DFT results

formula	space group	theory	volume-specific absorption cross-section σ_abs/V of a small sphere in H₂O (400–700 nm) [μm²/μm³]	volume-specific absorption cross-section σ_abs/V of a small sphere in H₂O (700–1350 nm) [μm²/μm³]
SrCu2Ga3	P6/mmm	DFT (r2SCAN)	19	3.7
Y6SnS5	C2/m	DFT (r2SCAN)	24	18